Simulation summary

Compound, Symmetry, Case, experiment, Functional, Calculated band gap [eV]
AgCuCd₄, "C2/m, No. 12", -, -, HSE06, 0.0
MoCd₁₂, "Im3̄, No. 204", -, -, PBEsol+DMFT, 0.0
Sr₂Zn₂As₃, "C2/m, No. 12", "(001) biaxial strain, ε = -3.6%", -, LDA, 0.0
MnFePtCo, "Imm2, No. 44", uniaxially strained by -3.6% along [100], -, BEEF-vdW, 0.0
ordered Sn₀.₂₅Ge₀.₅Si₀.₂₅C, "I4̄, No. 82", -, -, HSEsol, 2.3
K2NiF4-type calcium orthosilicate, -, -, -, r²SCAN, 4.9
CdHfF₆, "R3̄, No. 148", at a pressure of 6 GPa, -, HSE06, 7.9
Ga₃Al₂N₂As₃, "Cm, No. 8", -, -, r²SCAN, 0.0
Ca₂LaNbO₆, "C2/m, No. 12", -, -, GW (G0W0 from r²SCAN), 4.7
CuNbO₃, "C2/m, No. 12", "uniaxial strain ∥ [001]: +1.5%, transverse dimensions constant", "unstrained CuNbO3 (monoclinic, C2/m): band gap = 2.0 eV", r²SCAN, 1.3
Li₂CaPbCl₆, "R3, No. 146", uniaxially strained by -1.5% along [0001], -, PBEsol, 4.0
monoclinic tungstia, "P2₁/c, No. 14", sheared by +3% between the [010] and [001] axes, unstrained WO3 (P21/c): band gap = 2.76 eV, HISS, 3.5
Ru2AgCu5, P3m1, -, -, r²SCAN, 0.0
In₃Al₂Ga₂P₂As₅, "Cm, No. 8", -, -, r²SCAN, 1.1
SnMoS₄, "Pmma, No. 51", -, -, PBEsol, 0.0
Tl₂MnSiTe₄, "I4̄2m, No. 121", -, -, HSE06, 1.1